Calculated properties

2H-AlN, Be-Ge pair (Be_Al–Ge_Al), charge +1, spin 1/2, about C1 symmetry, nucleus: Al with 4 N at 1.86 to 1.90 Å, 1.88 Å from the atom with the most spin | DD-PBE0 on HSE06 geometries | e²qQ/h of ²⁷Al -4.01 MHz | site spin magnetisation (Voronoi-cell integration) -0.001 electrons